compound & space group & case & theory & result \\
\hline
NiIrGe$_2$ & P2$_1$/c, #14 & - & GGA-PBEsol & electronic density of states near the Fermi level (within about 0.4 eV) 0.332 states/eV per atom \\
Mo$_3$VS$_2$Se$_6$ & Pm, #6 & +2.4% (001) biaxial strain, out-of-plane dimension fixed & rev-vdW-DF2 & electronic density of states near the Fermi level (within about 0.4 eV) 0.338 states/eV per atom; energy difference ΔE with respect to the unstrained lattice 14.37 meV/atom; half-trace of the in-plane stress tensor (compression negative) 4.754 GPa \\
V$_{10}$Ru & C2/m, #12 & - & r2SCAN+rVV10 & electronic density of states near the Fermi level (within about 0.4 eV) 1.231 states/eV per atom \\
Ti2MoWAg6Al6 & Fmmm & - & r²SCAN & electronic density of states near the Fermi level (within about 0.4 eV) 0.646 states/eV per atom \\
Hf$_3$Co$_2$Zr$_2$Si$_5$ & Pmm2, #25 & - & GGA-PBEsol & electronic density of states near the Fermi level (within about 0.4 eV) 0.699 states/eV per atom \\
In$_2$GaAs$_3$ & C2/m, #12 & (001) in-plane biaxial strain of -1% & TASK & electronic density of states near the Fermi level (within about 0.4 eV) 0.258 states/eV per atom \\
Ga8Al4AsPSb10 & Cm & - & GGA-PBEsol & electronic density of states near the Fermi level (within about 0.4 eV) 0.059 states/eV per atom \\
V2Te9 & C2/c & - & rev-vdW-DF2 & electronic density of states near the Fermi level (within about 0.4 eV) 0.459 states/eV per atom \\